Compound, Symmetry, Case, Theory, Remark, Result, experimental value
sulvanite-type copper niobium sulfide, -, "neutral niobium vacancy defect (v_Nb), vs. pure elements, 32 atoms/cell", optB88-vdW, -, E_f 6.0 eV, -
ordered Na₀.₅Li₁.₅CO₃, #12, -, PBE, -, mean Na–neighbor distance (6 nearest neighbors) 2.357 Å; mean Li–neighbor distance (6 nearest neighbors) 2.282 Å, -
HfMoN2O2, C2/m, "(001) surface, 13.0 Å film", PBE0@PBE, -, calculated lowest direct band-gap energy E_dir 3.275 eV, -
WNbSSe₃, #156, "bismuth replacing selenium (Bi_Se) (site 1 of 3), substitution level 1/12", PET-OMAD-S (machine-learned potential), doubtful: it includes the strain energy of another functional's geometry, substitution energy 1.7 eV, -
Hf₃CN₂, #164, "phosphorus replacing carbon (P_C), substitution level 1/4", PBEsol, -, substitution energy 1.8 eV, -
Co₃Ti₃GeSi₂, #174, -, MACE-MPA-0 (machine-learned potential), -, compression modulus 187 GPa, -
(1 1 1)-oriented face-centered cubic cobalt surface, -, d_slab = 16.2 Å, PET-OMat-S (machine-learned potential), -, specific surface energy 2.1 J m⁻², "Co (Fm-3m): mean surface energy = 2.282 J/m² (high temperature, near melting point)"
ordered Ga₀.₇₅Al₀.₂₅N, #65, "carbon replacing nitrogen (C_N) (next to 1 Al and 5 Ga), C doping level: 25%", PBEsol, doubtful, total spin moment per cell 0.000 μ_B; highest spin magnetic moment among all atomic sites 0.000 μ_B, -
(1 0 0)-oriented Cu₂ScPS₂ surface, #139, d_slab = 5.5 Å, PBEsol, -, E_vac − EF 5.8 eV, -
Nb₂TaCN₂, #156, "chlorine replacing carbon (Cl_C), substitution level 1/4", revPBE, doubtful, electronic DOS in a window of about ±0.4 eV centered on the Fermi energy 0.199 states/eV per atom, -
B2 TiZn, Pm-3m, "(110) surface, 8.8 Å film", optB88-vdW, -, specific surface energy 1.9 J m⁻², -
ordered YSc₂Al₀.₅In₀.₅N₄, #69, -, AM05, doubtful: it includes the strain energy of another functional's geometry, "energy of mixing ΔE_mix (reference states: YSc₂AlN₄ and YSc₂InN₄, both in space group Pmmm) 0.455 meV/atom", -
(112̄0)-oriented yttrium oxyselenide surface, #164, d_slab = 7.7 Å, PBE0@PBE, -, calculated lowest direct band-gap energy E_dir 3.972 eV, -
(112̄0)-oriented ordered GaAs₀.₅Sb₀.₅ surface, #160, d_slab = 8.3 Å, r²SCAN, doubtful: it includes the strain energy of another functional's geometry, specific surface energy 0.6 J m⁻², -
bismuth telluroiodide, #156, "nanosheet, 1-layer slab", LDA, doubtful, valence band maximum below the vacuum level 6.0 eV, -
Li2SiO3, Cmc21, "neutral Li vacancy, 48-atom cell, from the pure elements", PBEsol+D3, doubtful: it includes the strain energy of another functional's geometry, E_f 5.7 eV, -
MgIr2Si, Fm-3m, "neutral Si-on-Ir antisite, 32-atom cell", optB88-vdW, -, electronic DOS in a window of about ±0.4 eV centered on the Fermi energy 0.310 states/eV per atom, -
(101̄0)-oriented GaAl₅N₆ surface, #157, d_slab = 14.1 Å, HSE06, -, calculated lowest direct band-gap energy E_dir 4.230 eV, -
ordered Sb₂S₀.₅Se₁.₅Te, #8, -, rev-vdW-DF2, -, average volume per atom 28 Å³ per atom, -
copper(II) selenide, #129, "nanosheet, 1-layer slab", PBE+D3, -, electronic DOS in a window of about ±0.2 eV centered on the Fermi energy 0.589 states/eV per atom, -
TiH, Fm-3m, "Fe substituting for Ti, 1 in 16", r²SCAN, -, unit-cell edge length a 4.155 Å; average bond length at the dopant site (6 nearest neighbors) 2.140 Å; change in cell volume per atom -1.755 %, -
ordered Ga₀.₅Al₀.₅Sb, #12, -, r²SCAN, -, unit-cell edge length a 7.549 Å; unit-cell edge length b 3.282 Å; length of lattice vector c 7.587 Å, -
Al2BN3, -, sheet, PBEsol, -, conduction band minimum below the vacuum level 2.1 eV, -
ordered YInAl₁.₅Ga₀.₅O₆, #146, -, PBEsol, -, "directional harmonic mean hole mass ⟨1/mh*⟩⁻¹ 1.715 m0; energy of mixing ΔE_mix (reference states: YInGa₂O₆ and YInAl₂O₆, both in space group R3) -0.546 meV/atom", -
strontium hydride, #225, -, r²SCAN, -, ΔEf -0.6 eV atom⁻¹, "SrH2 (orthorhombic, Pnma): formation enthalpy = -0.61 eV/atom"
zirconium nitride, #194, "bismuth replacing zirconium (Bi_Zr), substitution level 1/18", optB88-vdW, doubtful: it includes the strain energy of another functional's geometry, substitution energy 7.4 eV, -
(0 1 0)-oriented GeSiN₂O surface, #9, d_slab = 8.5 Å, PBEsol, -, valence band maximum below the vacuum level 6.6 eV, -
ordered Al₀.₅Ga₀.₅P, #115, "neutral aluminum-on-gallium antisite (Al_Ga), vs. pure elements, 32 atoms/cell", PBEsol, -, E_f -0.3 eV, -
(1 1 0)-oriented rock-salt lead sulfide surface, -, d_slab = 6.3 Å, PBEsol, -, mean nearest-neighbour distance 2.870 Å; slab thickness between the outermost nuclei 3.945 Å; shortest interatomic distance 2.869 Å, -
Ti5Ge3, P63/mcm, "neutral Ge interstitial, 32-atom cell", PBEsol, -, max. displacement of host atoms 0.159 Å, -
LaYNb2O8, C2, -, PBE, -, calculated widest band gap in the vicinity of the Fermi level 3.569 eV; calculated energy gap between occupied and unoccupied states 3.569 eV, -
(0 1 0)-oriented Sn₂GeSeTe₂ surface, #11, d_slab = 4.3 Å, PBE, -, conduction band minimum below the vacuum level 3.8 eV, -